{"formula": "Na1 O3 V1", "sg": "Cc, no. 9", "xc": "DD-r²SCANH", "lowest direct band-to-band transition energy minus band gap in DD-r2SCANH [eV]": 0.05}
{"formula": "Mg1 P4 Te1", "sg": "P21, no. 4", "xc": "r²SCAN+rVV10 with independent particles and HSE06's gap", "polarization anisotropy of the absorption onset [eV]": 1.67, "IPA optical dielectric constant": 8.61, "maximum theoretical power conversion efficiency (PCE) of a solar absorber layer 500 nm thick [%]": 20.2, "absorption coefficient at 589 nm [per μm]": 3.03}
{"formula": "GeNbOI4F", "sg": "C2", "xc": "r²SCAN+D4", "density [g cm⁻³]": 4.89, "energy relative to competing phases [meV/atom]": 118, "electronic density of states at the Fermi level N(EF) [per eV per atom]": 0.04}
{"formula": "SrCo2Ga3Al6", "sg": "P6/mmm", "case": "(20-21) surface, no spin", "xc": "DFT (r2SCAN)", "surface energy [J m⁻²]": 1.24}
{"formula": "Au1 In4 Sr1", "sg": "Cmcm, no. 63", "xc": "DFT (r2SCAN)", "net transport spin polarization along the majority-spin direction [%]": 0.00, "minimum directional plasma frequency [eV]": 4.33, "plasma frequency maximized over polarization directions [eV]": 5.07, "electron mean free path–resistivity product λρ_0 [10⁻¹⁶ Ω m²]": 21.2, "product of bulk resistivity and mean free path along the most favourable axis [10⁻¹⁶ Ω m²]": 19.1, "ρλ along the worst axis [10⁻¹⁶ Ω m²]": 23.5}
{"formula": "O9 Sn3 W2", "sg": "P21/c, no. 14", "xc": "DFT (r2SCAN)", "bulk elastic modulus [GPa]": 14}
{"formula": "Cu1 O6 Pt2 Sr1", "sg": "Cmmm, no. 65", "xc": "r²SCAN+U", "ΔEf [eV atom⁻¹]": -1.26}
{"formula": "Al2 Li6 Si1", "sg": "P-3m1, no. 164", "case": "spin-orbit: if heavy", "xc": "DFT (r2SCAN)", "phonon-limited resistivity at room temperature along the most conductive direction (r2SCAN, with any spin-orbit correction) [uOhm cm]": 16.49, "resistivity anisotropy ρ_max/ρ_min (r2SCAN, with any spin-orbit correction)": 3.82, "r2SCAN Ziman electron-phonon resistivity at 77 K, SOC-corrected where applicable [uOhm cm]": 2.39, "d ln ρe-ph/dT at room temperature (r2SCAN, SOC-corrected where applicable) [% per K]": 0.401, "electron transport relaxation time τtr at room temperature (Drude model, r2SCAN, incl. any SOC correction) [fs]": 14.0, "plasma frequency ωp (r²SCAN, with any spin-orbit correction) [eV]": 4.00}